Computed values

compound, space group, case, theory, remark, result
4H-SiC, P63mc, "Sr on C's site, on the 2a site with 4 Si neighbours at a mean 1.89 Å", DFT (r2SCAN), the spin is unsure, "unpaired electrons (charge +5) 1; unpaired electrons (charge +4) 0.0; unpaired electrons (charge +3) 1; unpaired electrons (charge -1) 1; local moment on the Sr atom (charge +5, in its PAW sphere) 0.06 μB; local moment on the Sr atom (charge +3, in its PAW sphere) 0.06 μB"
clean (10-10) surface of AlN, -, "C atom (in C2H6N; bonded to 3 H and N; one of 2 alike) of reacted SiMe2(NMe2)2 (split into C4H12NSi (on Al and N) and C2H6N (on Al)), coverage 1.08 per nm²", PBEsol ΔSCF on r2SCAN+rVV10 geometries, "its lab check passed, but had no case like this; other products may be lower", "core-level C 1s binding energy (from the vacuum level of the adsorbate-free surface, calibrated to one measured line) 290.14 eV"
W(110) (clean surface), -, "reaction Hf(NMe2)4 → Hf(NMe2)3* + NMe2* (Hf(NMe2)4 = tetrakis(dimethylamido)hafnium) at a full inhibitor layer of hexamethyldisilazane (bound by SiMe3(NHSiMe3) → Si2C6H18N* + ½ H2; 2.0 per nm²), 1.48 nm² cell, gas at 10 Pa", transition-state theory on optB88-vdW//r2SCAN+rVV10, "not checked against measurements; from a constrained structure, not a true saddle; the final products' energy is unknown; the inhibitors move aside, over an unknown barrier; with estimated vibrations", "log10 of the net rate per site in s⁻¹, ignoring competing reactions (150 °C) -38.0; log10 of the net rate per site in s⁻¹, ignoring competing reactions (250 °C) -32.1; log10 of the net rate per site in s⁻¹, ignoring competing reactions (350 °C) -28.0"
zinc-blende GaSb, F-43m, Zr on Ga's site, DD-RSH-CAM, "an unsure finite-size correction; spin-orbit coupling matters here, and is left out; less sure for a partly filled d or f shell; this method missed its lab check", transition level above valence band (+1/0) 0.33 eV; transition level below conduction band (+1/0) 0.68 eV; transition level above valence band (0/-1) 0.67 eV; transition level below conduction band (0/-1) 0.34 eV
reaction Ni(Cp)* → Ni(cyclo[CCHCHCHCH])* + H* on Ni/Si-terminated NiSi(111), -, -, optB88-vdW//rev-vdW-DF2, the same calculation in rev-vdW-DF2 missed its lab check; a much lower path may exist, activation barrier from the adsorbed reactant 1.62 eV
gas-phase dissociative ionization e⁻ + SnH2Et2 → SnHEt2⁺ + H + 2 e⁻, -, -, PBE0-D3(BJ)//ωB97X-D3(BJ), not checked against measurements, thermochemical threshold energy at 0 K 9.58 eV
LiNi₂Si, "Fm-3m, #225", -, r2SCAN+SOC, not checked against measurements, Fermi surface area summed over both spins 48.2 Å⁻²; mean Fermi velocity 6.24 ×10⁵ m/s; density of states at the Fermi level 0.542 states/(eV atom)
stack of amorphous HfO2 on amorphous SiO2 (model 2), -, interface 2, DFT (r2SCAN), one small model of the interface; the same calculation in HSE06 missed its lab check, valence band offset (VBM of amorphous HfO2 less that of amorphous SiO2) 0.43 eV; conduction band offset (CBM of amorphous SiO2 less that of amorphous HfO2) 1.49 eV
amorphous Al₂O₃ bearing 7.2 OH groups per square nanometer, -, "O atom (bonded to H and Si, and to Al of the surface) of intact adsorbed SiMe3(OH), coverage 0.90 per nm²", r2SCAN ΔSCF on r2SCAN+rVV10 geometries, "not checked against measurements; one small patch, and a learned potential made the glass; the surface is metastable, as it has a lower form", core-level O 1s binding-energy shift (relative to O bonded to H and Si in gaseous SiMe3(OH)) 0.95 eV; initial-state part of the O 1s shift (relative to O bonded to H and Si in gaseous SiMe3(OH)) 2.05 eV; final-state (screening) part of the O 1s shift (relative to O bonded to H and Si in gaseous SiMe3(OH)) -1.10 eV
bare TiN(100) slab, -, "reaction SiMe3(NMe2) → C5H14NSi* + H* (by C-H scission, on the surface's metal atoms; SiMe3(NMe2) = (dimethylamino)trimethylsilane), 1.16 nm² cell", r2SCAN+rVV10, not checked against measurements, reaction energy (from the separated reactants to the adsorbed products) -1.00 eV
cobalt aluminide (CoAl), "Pm-3m, #221", "substrate-free layer, 1.2 nm thick, parallel to the (110) plane, 6 atomic layers, with 8.9 F atoms/nm² adsorbed in an ordered layer on the top face", r2SCAN on rescaled PBEsol geometries, not checked against measurements, "adsorption energy per F atom (against ½ F2, negative if bound, without zero-point energy) -3.92 eV"
thin melt-quenched TaN film on fcc Ir(111), -, "layer of 45 atoms per nm², mean of 2 samples, 102 Å² surface cell", PBEsol + Boltzmann transport, the same calculation in r2SCAN missed its lab check; a learned potential made the layer, "diffuseness 1 - p of electron scattering (share of drift momentum lost, 0 if specular) 0.763; added resistivity times thickness per surface of a thick film 4.48 μΩ cm nm"